First-principles data

r2SCAN meta-GGA predicts that Nowotny chimney-ladder Rh17Ge22 has a 4d-projected local density of states at the Fermi level per eV per rhodium atom of 0.51, a 4s-projected local density of states at the Fermi level per eV per germanium atom of 0.093 and a 4p-projected local density of states at the Fermi level per eV per germanium atom of 0.18.
r2SCAN meta-GGA predicts that intermetallic Sc8RuGa2 (space group C2/m) has a 3d-projected local density of states at the Fermi level per eV per scandium atom of 0.79, a 4d-projected local density of states at the Fermi level per eV per ruthenium atom of 0.15, a 4s-projected local density of states at the Fermi level per eV per gallium atom of 0.013 and a 4p-projected local density of states at the Fermi level per eV per gallium atom of 0.18.
r2SCAN meta-GGA gives intermetallic La2AuGa7 (space group P4mm) a 5d-projected local density of states at the Fermi level per eV per lanthanum atom of 0.33, a 4f-projected local density of states at the Fermi level per eV per lanthanum atom of 0.12, a 5d-projected local density of states at the Fermi level per eV per gold atom of 0.067, a 4s-projected local density of states at the Fermi level per eV per gallium atom of 0.053 and a 4p-projected local density of states at the Fermi level per eV per gallium atom of 0.18.
r2SCAN meta-GGA predicts that TiCrMnAl (space group F-43m) has a 3d-projected local density of states at the Fermi level per eV per titanium atom of 0.43, a 3d-projected local density of states at the Fermi level per eV per chromium atom of 0.23, a 3d-projected local density of states at the Fermi level per eV per manganese atom of 0.91 and a 3p-projected local density of states at the Fermi level per eV per aluminum atom of 0.062.
r2SCAN meta-GGA predicts that the cobalt aluminum silicide Co4Al3Si (space group P4/mmm) has a 3d-projected local density of states at the Fermi level per eV per cobalt atom of 0.40, a 3p-projected local density of states at the Fermi level per eV per aluminum atom of 0.12 and a 3p-projected local density of states at the Fermi level per eV per silicon atom of 0.13.
r2SCAN meta-GGA gives intermetallic Ca3Cu2Sn4 (space group C2/m) a 3d-projected local density of states at the Fermi level per eV per calcium atom of 0.27, a 3d-projected local density of states at the Fermi level per eV per copper atom of 0.12, a 5s-projected local density of states at the Fermi level per eV per tin atom of 0.029 and a 5p-projected local density of states at the Fermi level per eV per tin atom of 0.44.
r2SCAN meta-GGA gives intermetallic NaIrIn5 (space group P4/mmm) a 5d-projected local density of states at the Fermi level per eV per iridium atom of 0.42, a 5s-projected local density of states at the Fermi level per eV per indium atom of 0.086 and a 5p-projected local density of states at the Fermi level per eV per indium atom of 0.30.
r2SCAN meta-GGA gives the palladium tin phosphide Pd8Sn2P (space group C2/m) a 4d-projected local density of states at the Fermi level per eV per palladium atom of 0.23, a 5s-projected local density of states at the Fermi level per eV per tin atom of 0.041, a 5p-projected local density of states at the Fermi level per eV per tin atom of 0.41 and a 3p-projected local density of states at the Fermi level per eV per phosphorus atom of 0.36.